Calculated properties

purple gold (AuAl2) by r2SCAN → bulk resistivity at room temperature 6.0 micro-ohm cm; vs experiment: resistivity = 7.9 μΩ cm (face-centred cubic)
RbK(BH4)2 in R-3m by r2SCAN → Rb root mean square displacement (1D RMSD) at 298 K 0.162 angstrom, K root mean square displacement (1D RMSD) at 298 K 0.162 angstrom, B root mean square displacement (1D RMSD) at 298 K 0.160 angstrom, H root mean square displacement (1D RMSD) at 298 K 0.222 angstrom
InAsS3 in Cmc21 by r2SCAN (remark: signs depend on the cell's orientation) → SHG coefficient d31 41.4 pm/V, SHG coefficient d33 -25.5 pm/V, SHG coefficient d32 -2.54 pm/V
LaTiNbO6 in C2 by r2SCAN → high-frequency dielectric constant 4.78, ε_ion 23.1, refr. index 2.19, refractive index anisotropy (Δn) 0.267, below-gap reflectance 0.139, electronic polarizability 15.8 Å³ per formula unit
Ca5TiN4F2 in Amm2 by r2SCAN → frequency of the strongest IR mode 522 cm-1, IIR of the strongest band 1678 km/mol, total infrared intensity 10421 km/mol, highest polar longitudinal optical phonon frequency 706 cm-1
NaCuZrS3 in Cmcm by HSE06 + SOC → σ/τ (undoped, 900 K) 0.0021 ×10¹⁸ per Ω m s
ZnBeTe2 in Pmn21 by r²SCAN and r²SCAN+rVV10 → static εr 9.2
CsK2AuO2 in Pnma by r2SCAN → rms displacement of Cs along the a axis at 298 K 0.152 angstrom, b-axis RMS displacement of Cs at 298 K 0.172 angstrom, root-mean-square displacement of cesium along the c axis at 298 K 0.146 angstrom, rms displacement of K along the a axis at 298 K 0.145 angstrom, b-axis RMS displacement of K at 298 K 0.140 angstrom, root-mean-square displacement of potassium along the c axis at 298 K 0.153 angstrom
SmCuSn in P63mc by r2SCAN → temperature coefficient of resistivity at 300 K 0.35 % per K, resistivity ρ at T = 77 K 6.1 micro-ohm cm, ρ_wire (8 nm, 300 K, best of three axes) 85 micro-ohm cm, current-weighted average electron MFP ⟨ℓ⟩ at 300 K 31 nm, τ_Drude (300 K) 44 fs, κe (Wiedemann–Franz, 300 K) 22 W/(m·K)
BiInTe3 in P21/m by r²SCAN + SOC (remark: The undoped crystal's own electrons and holes change the coefficient by 10 μV/K or more up to 10¹⁹ per cm³ at 300 K, up to 10²⁰ at 600 K and up to 10²⁰ at 900 K, and the second set's often at heavier doping and lower temperature too. Those values, of which some even have their sign reversed, hang on the gap, and on giving electrons and holes the same relaxation time. r2SCAN usually makes a gap too narrow. HSE06 gives these bands a gap of 0.24 eV) → σ/τ (undoped, 300 K) 0.22 ×10¹⁸ per Ω m s, σ/τ (undoped, 600 K) 1.8 ×10¹⁸ per Ω m s, σ/τ (undoped, 900 K) 4.1 ×10¹⁸ per Ω m s
Ba2Sb in I4/mmm by r2SCAN → ħΩ_p 1.9 eV, root-mean-square Fermi velocity 0.38 ×10⁶ m/s, D(EF) including both spins 0.43 per eV per atom, electron-phonon coupling strength 0.37, transport e-ph coupling strength (λtr) 0.42, phonon energy ħω where cumulative λtr(ω) reaches λtr/2 5.5 meV
MoO3-II in P21/m, absolute temperature 600 K by r²SCAN+rVV10 → median free path of the heat carriers 5.6 nm, median speed of heat-carrying phonons 3.4 km/s, median phonon lifetime (heat-carrying modes) 1.8 ps